Calculated properties

CsRb3Ni2O4 in Amm2 / PET-OMat-S (machine-learned potential) / highest Γ-point phonon frequency of the simulation cell 767.9 cm⁻¹ / excess enthalpy over a mechanical mixture of I4/mmm Cs<sub>2</sub>NiO<sub>2</sub> and I4/mmm Rb<sub>2</sub>NiO<sub>2</sub> 6.329 meV/atom
MgTaGe in P4/nmm / PET-OMAD-S (machine-learned potential) / lowest q = 0 optical phonon frequency ν<sub>opt</sub> (minus sign if imaginary) 119.5 cm⁻¹